Simulation summary

| compound | theory | remark | thermochemical reaction threshold ΔE(0 K) [eV] |
|---|---|---|---|
| gas-phase dissociative electron attachment e⁻ + GaMe2(NEt2) → GaMe2⁻ + NEt2 | B2GP-PLYP-D3(BJ)//ωB97X-D3(BJ) | not checked against measurements | 2.53 |